Computed values

Within r2SCAN meta-GGA, Hf₄ZrC₄(2 0 1) (#12) is found to have a surface energy of 2.38 J/m^2. Ti₆PtBi(2 1 1) (#200) was studied in r2SCAN meta-GGA, where its surface energy equals 1.77 J/m^2. Mg₂₄Zn₄Ni₃SnO₃₂(1 0 1) (#139) was studied in r2SCAN meta-GGA (remark: may be polar), where its surface energy equals 1.27 J/m^2. Ti₅Si₄(0 3 1) (#62) was studied in r2SCAN meta-GGA, where its surface energy equals 2.07 J/m^2. BiCu₁₆Al₁₅Se₁₆S₁₆(1 0 0) (#5) was studied in r2SCAN meta-GGA (remark: perhaps lowered by a distortion), where its surface energy equals 1.10 J/m^2. Within r2SCAN meta-GGA, Rb₃W₂N₅(2 1 1) (#80) (remark: may be polar) is found to have a surface energy of 0.93 J/m^2. The (107) surface of La3Cu4Ge4 (Immm) was studied in r2SCAN meta-GGA, where its surface energy equals 1.09 J/m^2. Within r2SCAN meta-GGA, ZrV₄₇N₂₄(1 1 1) (#8) is found to have a surface energy of 2.81 J/m^2. Within r2SCAN meta-GGA, pyrochlore Bi₂Ru₂O₇(1 1 0) is found to have a surface energy of 0.97 J/m^2. Within r2SCAN meta-GGA, the (21-31) surface of Zr2PtAl3 (R-3m) is found to have a surface energy of 2.00 J/m^2. zeta-phase Ta₄C₃(10-14) was studied in r2SCAN meta-GGA, where its surface energy equals 2.74 J/m^2. Within r2SCAN meta-GGA, the (11-1) surface of Bi4MgO9 (P2/c) is found to have a surface energy of 0.49 J/m^2.